Calculated properties

Task: estimate the r2SCAN+D3(BJ) result for Zr2TeSeS2 in #10 (superlattice, 2/2 stacking).
Answer: calculated density 4.859 g/cc, mean nearest-neighbour distance 2.641 Å, unit-cell edge length a 6.511 Å, b lattice parameter 3.758 Å, c 12.67 Å and lattice parameter β (conventional cell) 92.74 deg

Q: What does DFT-PBEsol give for M-fergusonite NbLuO4?
A: The computed band gap Eg is 3.52 eV.

Q: What does DFT (r2SCAN) give for intermetallic FeNiCo6Al4 in #47 (superlattice, 1/1 stacking)?
A: The magnetic moment is 0.68 μB per atom.

Q: What does DFT (r2SCAN) give for PdRhLaSbAs in #129?
A: The formation enthalpy is -1.08 eV atom⁻¹.

Q: What does DFT (r2SCAN) give for Ru2PtNiBa2Ge4 in #115 (superlattice, 1/1 stacking)?
A: The volume per atom is 21.3 Å³/atom.

Q: What does hybrid DFT (HSE06) give for the cesium gold copper selenide Cs2AuCuSe2 in #12?
A: The volume per atom is 39.5 Å³/atom.

Q: What does DFT (r2SCAN) give for Ta8MnFeP2 in P422 (1 + 1 superlattice)?
A: The magnetic moment is 0.19 μB per atom.

Q: What does hybrid DFT (HSE06) give for CsSbTe2 in #160?
A: The computed band gap Eg is 1.10 eV.

Task: estimate the DFT (r2SCAN) result for Co2Mo2WTaTi2 in #25 (superlattice, 2/2 stacking).
Answer: magnetic moment 0.34 μB per atom

Q: What does DFT-PBEsol give for Al4Se3STe2 in #8?
A: The formation enthalpy is -0.73 eV atom⁻¹.

Task: estimate the PET-MAD-S 1.6 (machine-learned potential) result for intermetallic Nb4Pt in #166.
Answer: incompressibility 159 GPa

Task: estimate the DFT-PBEsol result for Sc2BiSb in P3m1 (4 + 4 superlattice).
Answer: volume per atom 25.6 Å³/atom

Q: What does DFT-PBEsol give for MgZnSi in Pmmn (2 + 2 superlattice)?
A: The calculated density is 3.495 g/cc, the mean nearest-neighbour distance is 2.567 Å, the unit-cell edge length a is 4.354 Å, the b lattice parameter is 6.138 Å, the c is 8.375 Å and the average distance from Mg to its 4 nearest neighbors is 2.698 Å.

Task: estimate the rev-vdW-DF2 result for an atomically thin sheet of WSTe (bilayer, one layer rotated by 180°, S directly above W) (remark: doubtful).
Answer: E_vac − E_CBM 3.27 eV

Task: estimate the r2SCAN+D3(BJ) result for laitakarite (Bi4Se2S).
Answer: D(E) averaged from about 0.4 eV below to about 0.4 eV above EF 0.135 states/eV per atom

Task: estimate the DFT (r2SCAN) result for the barium lanthanum copper selenide BaLaCuSe3 in #11.
Answer: formation enthalpy -1.86 eV atom⁻¹

Task: estimate the PET-OMat-S (machine-learned potential) result for SrNa2SeS in #164 (superlattice, 2/2 stacking).
Answer: C44 23.57 GPa, νH 0.247, polycrystalline P-wave velocity 4.439 km/s, transverse elastic wave velocity in the polycrystal 2.574 km/s and θD from elastic constants 284.6 K

Task: estimate the DFT (r2SCAN) result for the titanium vanadium molybdenum nitride TiV2MoN2 in #44.
Answer: D(E) averaged from about 0.4 eV below to about 0.4 eV above EF 0.620 states/eV per atom

Q: What does DFT-PBEsol give for Mg2Ca6CN in #123 (superlattice, 2/2 stacking)?
A: The volume per atom is 25.5 Å³/atom.

Task: estimate the hybrid DFT (HSE06) result for intermetallic Ir4In3Pb3 in #10 (superlattice, 1/1 stacking).
Answer: volume per atom 20.5 Å³/atom

Q: What does DFT (r2SCAN) give for the cobalt aluminum gallium germanide Co2AlGaGe2 in #26 (superlattice, 1/1 stacking)?
A: The formation enthalpy is -0.18 eV atom⁻¹.

Q: What does sX-LDA give for bcc Au?
A: The D(E) averaged from about 0.4 eV below to about 0.4 eV above EF is 0.224 states/eV per atom.

Q: What does r2SCAN+D3(BJ) give for an atomically thin sheet of InSb2Te4 (180°-twisted bilayer with Te directly above non-interfacial Te)?
A: The interlayer binding energy of the bilayer is 0.367 J/m2.

Q: What does DFT (LDA) give for an atomically thin sheet of Mn2SSe2?
A: The computed band gap Eg is 0.00 eV.

Task: estimate the DFT (r2SCAN) result for intermetallic VMo2 in #164.
Answer: D(E) averaged from about 0.4 eV below to about 0.4 eV above EF 0.594 states/eV per atom

Q: What does PET-MAD-S 1.6 (machine-learned potential) give for intermetallic Nb10CuAg in #65 (superlattice, 1/1 stacking)?
A: The formation enthalpy is 0.11 eV atom⁻¹.

Q: What does DFT (r2SCAN) give for Cd2Ag2RbCsSe4 in #115 (superlattice, 1/1 stacking)?
A: The formation enthalpy is -0.83 eV atom⁻¹.

Task: estimate the rev-vdW-DF2 result for Pd3Cd in P63/mmc.
Answer: D(E) averaged from about 0.4 eV below to about 0.4 eV above EF 0.879 states/eV per atom

Task: estimate the MS-PBEl result for LiMgPdSn-type GaCoFeMn (superlattice, 1/1 stacking) (remark: doubtful).
Answer: D(E) averaged from about 0.4 eV below to about 0.4 eV above EF 0.639 states/eV per atom, spin polarization near EF 81.86 % and maximum atom-resolved spin moment 2.954 μB

Q: What does DFT-PBEsol give for BiCs2SbTe4 in #6 (superlattice, 1/1 stacking)?
A: The electron effective mass m* is 0.14 mₑ.

Q: What does SevenNet-l3i5 (machine-learned potential) give for CoPd3 in P63/mmc?
A: The formation enthalpy is 0.04 eV atom⁻¹.

Q: What does MACE-MPA-0 (machine-learned potential) give for the chromium molybdenum phosphide CrMoP2 in #187 (superlattice, 4/4 stacking)?
A: The formation enthalpy is -0.56 eV atom⁻¹.